DFT results

intermetallic Ca2Zn7Ga (P-4m2, No. 115) | r²SCAN | E_form: -0.29 eV/atom
BiGa2AlB4O12 (C2, No. 5) | r²SCAN | E_form: -2.41 eV/atom
Na2Sb4O7 (C2/c, No. 15) | r²SCAN | E_form: -1.57 eV/atom
CuTl2GeCl5 (Cmc21, No. 36) | r²SCAN+rVV10 | E_form: -0.99 eV/atom
CrNbO4 (chromium niobium oxide) (Pbcn, No. 60) | r²SCAN+U | E_form: -2.75 eV/atom
CuZn7 (P-6m2) | r²SCAN | E_form: -0.04 eV/atom
La4Au2N (lanthanum gold nitride) (Cmce, No. 64) | r²SCAN | E_form: -0.95 eV/atom
intermetallic Pr6Fe13Zn (I4/mcm, No. 140) | r²SCAN | E_form: 0.01 eV/atom
Rb4CePa3S12 (rubidium cerium protactinium sulfide) (Im-3m, No. 229) | r²SCAN+rVV10 | E_form: -1.74 eV/atom
intermetallic IrAuZn2 (P4/mmm, No. 123) | r²SCAN | E_form: -0.24 eV/atom
Ag5Al2F12 (silver aluminum fluoride) (C2/m, No. 12) | r²SCAN | E_form: -2.29 eV/atom
Sr9Ge3N2 (P-3m1, No. 164) | r²SCAN | E_form: -0.64 eV/atom
intermetallic Sr3Cu2Al7 (R-3m, No. 166) | r²SCAN | E_form: -0.29 eV/atom
Sc2Se3 (scandium selenide) (P-1, No. 2) | r²SCAN | E_form: -1.96 eV/atom
Rb3SbSe4 (I-43m, No. 217) | r²SCAN+rVV10 | E_form: -1.02 eV/atom
CaMnPdAs2 (calcium manganese palladium arsenide) (I-4m2, No. 119) | r²SCAN | E_form: -0.78 eV/atom
LaYMgZn (F-43m) | r²SCAN | E_form: -0.18 eV/atom
PdAg2F (P4/mmm) | r²SCAN | E_form: -0.59 eV/atom
Ca2Ir3AuGe4 (P-4m2) | r²SCAN | E_form: -0.57 eV/atom
intermetallic Mg4Sn2Bi (P21/m, No. 11) | r²SCAN | E_form: -0.09 eV/atom
SrCaCd2O4 (strontium calcium cadmium oxide) (Cmmm, No. 65) | r²SCAN | E_form: -2.16 eV/atom
Zr2Pd2GaSb (I-42d) | r²SCAN | E_form: -0.85 eV/atom
InTi2Br8 (indium titanium bromide) (C2/m, No. 12) | r²SCAN+U+rVV10 | E_form: -1.12 eV/atom
KIn2I3 (potassium indium iodide) (I4/mmm, No. 139) | r²SCAN+rVV10 | E_form: -0.87 eV/atom
Ca4Mg[B4O6(OH)6](CO3)2 (C2/m) | r²SCAN+rVV10 | E_form: -2.33 eV/atom
intermetallic ZrNi4Cu (F-43m, No. 216) | r²SCAN | E_form: -0.34 eV/atom
NiW3(PO4)6 (P1) | r²SCAN+U | E_form: -2.27 eV/atom
Ta4GaTe4Se4 (F-43m, No. 216) | r²SCAN+rVV10 | E_form: -0.68 eV/atom
TaNb3In2C2 (tantalum niobium indium carbide) (P3m1, No. 156) | r²SCAN | E_form: -0.51 eV/atom
Ti4CAs2P (P-3m1, No. 164) | r²SCAN | E_form: -1.07 eV/atom
Zr4CoPdP2 (zirconium cobalt palladium phosphide) (Pm, No. 6) | r²SCAN | E_form: -1.01 eV/atom
intermetallic Zr3Cr2Ga6 (Pmmn, No. 59) | r²SCAN | E_form: -0.50 eV/atom